DFT results

HSE12 predicts that Hf5N4(100) surface (I4/m) (14.2 Å film) has a density of states within about 0.2 eV of the Fermi level of 0.322 states/eV per atom.
HSE06 predicts that ordered Ti2CGe0.5Sn0.5(11-20) surface (P-6m2) (4.7 Å film) has a density of states within about 0.2 eV of the Fermi level of 0.331 states/eV per atom.
HSE06 predicts that the (100) surface of Ti4Nb2CN5 (C2/m) (4.5 Å film) (remark: doubtful) has a density of states within about 0.2 eV of the Fermi level of 0.320 states/eV per atom.
optB88-vdW gives Ti2MoAu(110) surface (Fm-3m) (6.7 Å film) a density of states within about 0.2 eV of the Fermi level of 1.017 states/eV per atom.
WC gives the (001) surface of Ta (Im-3m) (4.9 Å film) a density of states within about 0.2 eV of the Fermi level of 0.797 states/eV per atom.
optB88-vdW gives ordered Sr0.7Ca0.3 (P-1) a density of states within about 0.2 eV of the Fermi level of 1.212 states/eV per atom.
PBEsol predicts that Ni3Au2CuSn6(11-20) surface (P-31m) (10.6 Å film) has a density of states within about 0.2 eV of the Fermi level of 0.581 states/eV per atom.
PBEsol predicts that TiWO3(100) surface (C2/m) (5.2 Å film) has a density of states within about 0.2 eV of the Fermi level of 0.471 states/eV per atom.
r2SCAN+SOC predicts that a (110) film of YbIr (about 12 Å thick, with Co for the outermost Ir) (remark: 4f moments left out) has a density of states within about 0.2 eV of the Fermi level of 0.575 states/eV per atom, a largest spin moment on one atom of 1.800 μB and a largest orbital moment on one atom, in size of 0.082 μB.
r2SCAN predicts that Pd6AuSb2(010) surface (C2/m) (8.3 Å film) has a density of states within about 0.2 eV of the Fermi level of 0.470 states/eV per atom.
r2SCAN predicts that Ta5Mo4(110) surface (I4/mmm) (13.6 Å film) has a density of states within about 0.2 eV of the Fermi level of 0.762 states/eV per atom.
r2SCAN predicts that Ti2Mo(001) surface (I4/mmm) (18.9 Å film) has a density of states within about 0.2 eV of the Fermi level of 1.531 states/eV per atom.
r2SCAN predicts that CoTi2S4 (C2/m) has a density of states within about 0.2 eV of the Fermi level of 0.595 states/eV per atom.
r2SCAN+rVV10 gives CoB(110) surface (I41/amd) (6.2 Å film) a density of states within about 0.2 eV of the Fermi level of 0.620 states/eV per atom.
HSE06 predicts that La2Pd6Al(10-10) surface (P-3m1) (5.0 Å film) has a density of states within about 0.2 eV of the Fermi level of 0.389 states/eV per atom.
HSEsol predicts that Y4Zn3Sn(10-10) surface (R-3m) (4.4 Å film) has a density of states within about 0.2 eV of the Fermi level of 0.671 states/eV per atom.
PBEsol predicts that BaSr2In3(110) surface (P4/mmm) (8.6 Å film) has a density of states within about 0.2 eV of the Fermi level of 0.897 states/eV per atom.
r2SCAN+D3(BJ)-ATM predicts that Sr2Ag6Sn(11-20) surface (P-3m1) (11.9 Å film) has a density of states within about 0.2 eV of the Fermi level of 0.365 states/eV per atom.
PBEsol gives Sc2ZrAl5 (I4/mmm) a density of states within about 0.2 eV of the Fermi level of 0.541 states/eV per atom, a shear modulus (Hill average) of 73.83 GPa, a Young's modulus (Hill average) of 175.6 GPa, an elastic constant C11 of 175.3 GPa, an elastic constant C12 of 50.43 GPa and an elastic constant C13 of 51.96 GPa.
MGGAC gives D03 Ta3W(110) surface (4.6 Å film) a density of states within about 0.2 eV of the Fermi level of 1.290 states/eV per atom.
PBEsol gives Fe2Ir(110) surface (C2/m) (10.5 Å film) a density of states within about 0.2 eV of the Fermi level of 1.272 states/eV per atom, a spin polarisation near the Fermi level of -0.81 % and a largest spin moment on one atom of 2.834 μB.
HISS gives Y5Ag(110) surface (P4/mmm) (10.0 Å film) a density of states within about 0.2 eV of the Fermi level of 1.406 states/eV per atom.
HSE06 predicts that Fe2PtNi(100) surface (I-4m2) (7.3 Å film) has a density of states within about 0.2 eV of the Fermi level of 0.260 states/eV per atom, a spin polarisation near the Fermi level of -12.48 % and a largest spin moment on one atom of 3.393 μB.
r2SCAN+SOC gives the (11-20) surface of Ag2PdSn (P-6m2) (6.0 Å film) (remark: doubtful) a density of states within about 0.2 eV of the Fermi level of 0.451 states/eV per atom.